Computed values

compound  system  theory  remark  adsorption energy before reaction (negative if bound) [eV]  reaction energy (from the separated reactants to the separated products) [eV]  reaction energy (from the separated reactants to the adsorbed products, before desorption) [eV]  desorption energy of the gaseous product [eV]
bare α-quartz SiO2(0001), closed by siloxane bridges  etch step (*O)SiF3 + HCl(g) → *OH + SiClF3(g) (HCl breaking the last Si-O back bond; once the site has reacted with 3 HF), 1.44 nm² cell  HSE06-D3(BJ)//r²SCAN+rVV10 with a ωB97M-V cluster correction  not checked against measurements  -0.24  0.40  0.04  0.36